Calculated properties

* amorphous oxide with a metal composition of In:Ga:Zn = 1:3:6, Ga atom (bonded to 5 O; 3.42 Å from the defect) at an O vacancy holding two H (charge 0; as two H on metals; the missing O was bonded to 4 Zn; nearest metals Zn at 1.8 Å, Zn at 2.1 Å, Zn at 2.4 Å, Zn at 2.8 Å and Ga at 3.4 Å): DFT (r2SCAN) (remark: not checked against measurements; a learned potential made the glass; with the core hole its sign may differ) initial-state Ga 1s core-level binding energy shift relative to the Ga average in the defect-free film -0.08 eV, initial-state chemical shift of the Ga 1s XPS binding energy from the same atom's defect-free value 0.12 eV
* amorphous SiO2 with 4.1 OH per nm², gain peak (mostly the antisymmetric deformation of CH3 bonded to Si) in the infrared difference spectrum (after less before, reacting groups only, field normal to the surface, 20 cm-1 line width) of the step O-H* + SiMe3(OMe) → O-SiMe2(OMe)* + CH4, 1.5 nm² cell: r2SCAN+rVV10 (remark: such values missed their lab check in r2SCAN+rVV10; one small patch, and a learned potential made the glass; the product may have lower forms) wave number (harmonic) 1445 1/cm
* PSG with a 1:8 P:Si atomic ratio (modeled as Si32P4O74), reaction Si-O + CH3OH → Si-OCH3 + H-O of one molecule with one Si-O bond, representative scissile bond of 1.61 Å, attacked Si center 4-fold coordinated by O, departing O 2-fold by Si with a bond angle of 132°: PBE0-D3(BJ) on r2SCAN+rVV10 geometries (remark: not checked against measurements; the glass is a bond-switching model) insertion energy of the intact molecule from the gas phase to a site beside the bond in the empty glass -0.53 eV
* reaction in which H2O2 oxidizes the Si-Si bond of the silicon model cluster Si(OH)3-SiH2SiH3 in water, microsolvated by 3 additional H2O, c(etchant) = 1 mol/L, oxidation in multiple steps: LC-ωPBE-D3(BJ)/SMD//B3LYP-D4 (remark: this method missed its lab check) Gibbs free energy of association of the separated reactants into the reactant complex at 25 °C 22.9 kJ mol⁻¹, first transition-state free energy with respect to infinitely separated reactants (silicon–oxygen bond formation and hydrogen transfer, 25 °C) 71.0 kJ mol⁻¹, Gibbs free energy of the intermediate (adduct) relative to the separated reactants at 25 °C 75.0 kJ mol⁻¹, relative Gibbs energy of TS2 at 25 °C (forming Si-O, breaking Si-Si and O-O, transferring H, separated reactants = 0) 130.5 kJ mol⁻¹, product-complex free energy at 25 °C, referenced to the free reactants -513.9 kJ mol⁻¹
* alpha-SnO in P4/nmm, F on O's site next to N on O's site, charge 0, atom: N with 4 Sn at 2.16 to 2.20 Å, 1 F at 2.75 Å and 3 O at 2.78 Å, part of the defect: r2SCAN ΔSCF (remark: such values missed their lab check) N 1s BE shift referenced to the nitrogen-on-oxygen defect with charge -1 0.30 eV, N 1s initial-state CLS vs. N_O (q = -1) 0.33 eV, final-state component of the N 1s CLS (vs. N_O with q = -1) -0.03 eV
* (Be, Ge)-codoped w-GaN with Be on 25% and Ge on 25% of cation sites, σ = 0, Ga24Be12Ge12N48 SQS (one configuration), homogeneous P reversal, wurtzite → h-BN-like → inverted wurtzite: r2SCAN+rVV10 volume per cation at the transition state 20.77 Å^3, c/a at the transition state 1.522, calculated VBM–CBM gap (at the transition state) 1.1 eV
* ScAl in Pm-3m, Ga on Sc's site: DFT (r2SCAN) q_Bader(Ga) -0.96 e, Ga magnetic moment 0 μ_B, V_rel -3.3 Å^3, closest Ga-Al contact 2.76 Å, closest Ga-Sc contact 3.12 Å
* saturated AlN(10-10) with one Al–NH2 bond per topmost Al and one N–H bond per topmost N, band of the antisymmetric N-H stretch of NH2 bonded to Hf (2 modes per cell) at the reacting site after the step N-H* + N-Hf(NH2)3* → (N)2Hf(NH2)2* + NH3 (earlier: HfCl4 binds at N-H and loses Cl as HCl, then NH3 replaces the grafted group's Cl with NH2, releasing HCl (three times)), 0.9 nm² surface cell: DFT (PBEsol) (remark: not checked against measurements; the product may have lower forms) infrared band strength per cell for out-of-plane polarisation 7.1 km/mol
* reaction Zr(MeCp)(CH3)* → Zr(MeCp)* + CH3* on Al-terminated D023-ZrAl3(110): rev-vdW-DF2 (remark: this method puts whole depositions too far uphill) ΔE of reaction with adsorbates at infinite separation -0.09 eV
* 8-formula-unit BaTiO3 perovskite supercell with 4 Sr substituted for Ba and 4 Zr for Ti, single stress-free SQS, space group P1, pseudocubic axes a ≤ b ≤ c, single-domain response at 0 K and constant strain: DFT (PBEsol) (remark: the same calculation in r2SCAN+rVV10 missed its lab check; the cell is polar, so this may be a frozen ferroelectric's response) mean static relative permittivity 69.2, static relative permittivity along the a axis 74.1, static dielectric tensor component εbb 73.8, static permittivity parallel to the c axis 59.8
* orthorhombic hafnia in #29, pair made of fluorine substituting for oxygen and scandium substituting for hafnium, charge +1, spin 1/2, on the O site with 3 Hf at a mean 2.10 Å, about C1 symmetry, nucleus: Sc with 6 O at 2.08 to 2.27 Å and 1 F at 2.15 Å, part of the defect, 2.27 Å from the atom with the most spin: hybrid DFT (HSE06) (remark: not checked against measurements; a lower, rearranged state exists; the electron may be partly the host's own) ⁴⁵Sc quadrupolar coupling constant CQ 18.1 MHz, ηQ 0.16
* amorphous InZnO_x (In/Zn = 5/1), In atom (bonded to 5 O; 3.28 Å from the defect) at interstitial H (charge +1; as a hydroxyl; nearest metals In at 2.6 Å, In at 2.8 Å, In at 2.9 Å, In at 2.9 Å and In at 3.1 Å): DFT (r2SCAN) (remark: such values missed their lab check, which had only other elements; a learned potential made the glass) ¹¹⁵In C_Q 322 MHz, asymmetry parameter η of the electric field gradient tensor 0.39
* amorphous In-Ga-Zn oxide (In:Ga:Zn = 1:1:2), O atom (bonded to 2 In and 2 Zn; 3.96 Å from the defect) at an O vacancy with one H 2.1 Å away (charge -1; as H on metal; the missing O was bonded to 2 Ga and 1 Zn; the metals nearest to the vacant site are Ga at 1.4 Å, Ga at 1.4 Å, Zn at 2.1 Å, In at 3.1 Å and Zn at 3.1 Å): HSE06 on r2SCAN geometries (remark: such values missed their lab check; a learned potential made the glass; metals trap two of the electrons, and in HSE06 such forms are almost never as stable as charge +1) ¹⁷O NMR quadrupolar coupling parameter C_Q -2.14 MHz
* amorphous InGaO_x (In/Ga = 1/5), Ga atom (bonded to 4 O; 3.70 Å from the defect) at an O vacancy (charge 0; the missing O was bonded to 3 Ga; nearest metals Ga at 1.5 Å, Ga at 1.8 Å, Ga at 2.4 Å, Ga at 2.9 Å and In at 3.6 Å): DFT (r2SCAN) (remark: not checked against measurements; a learned potential made the glass; with the core hole its sign may differ) initial-state Ga 1s core-level binding energy shift relative to the Ga average in the defect-free film 0.05 eV, initial-state chemical shift of the Ga 1s XPS binding energy from the same atom's defect-free value 0.04 eV
* gaseous Mg(OH)(hfac), name: (hexafluoroacetylacetonato)(hydroxo)magnesium: ωB97M-V//ωB97X-D3(BJ) C 2p component of the MO hosting the attached electron after geometry relaxation of the anion 62 %, O 2p component of the MO hosting the attached electron after geometry relaxation of the anion 28 %, F 2p component of the MO hosting the attached electron after geometry relaxation of the anion 5 %, excess-electron orbital weight outside the occupied free-atom shells (relaxed anion) 4 %, root-mean-square radius of the excess electron's orbital at the optimized anion geometry 2.0 Å
* the gas-phase abstraction SnCl4 + GeH3 → SnCl3 + GeH3Cl: PW6B95-D3(BJ)//ωB97X-D3(BJ) enthalpy change of the reaction at 298 K -71.8 kJ mol⁻¹